DFT results

Compound; Space group; Case; Theory; Isotropic ¹³C hyperfine coupling constant [MHz]; Anisotropic ¹³C HFC A_aniso (A∥ = A_iso + 2A_aniso) [MHz]; N↑ − N↓ in the atom's Voronoi cell [electrons]
diamond-cubic Ge; Fd-3m; interstitial C, at the measured lattice, charge +1, spin 1/2, about C2v symmetry, nucleus: C with 3 Ge at 1.86 to 1.95 Å, part of the defect and with the most spin; DD-PBE0 on HSE06 geometries; 66.9; 52.3; 0.591